Computed values

PET-OMAD-S (machine-learned potential) run on CaAu2In in Fm-3m finished: V/N = 20.5 Å³ per atom
PET-MAD-S 1.6 (machine-learned potential) run on Hg2Li2PSb in R3m, uniaxially strained by -0.5% along [1-100] finished: V/N = 22.0 Å³ per atom
DFT-r2SCAN run on NaLiCs2S2 in C2/m finished: V/N = 34.1 Å³ per atom
DFT-PBEsol run on Al2NbRh3 in P4/mmm finished: V/N = 13.9 Å³ per atom
DFT-HSE06 run on CdRbSb in P63/mmc finished: V/N = 38.0 Å³ per atom
PET-OMAD-S (machine-learned potential) run on BiNaSSe in R3m finished: V/N = 24.9 Å³ per atom
MACE-MPA-0+D3(BJ) (machine-learned potential) run on Hf2S4Se2Zr in Cm finished: V/N = 22.5 Å³ per atom
HISS+SOC run on Br6In2KLu in R3 finished: V/N = 38.2 Å³ per atom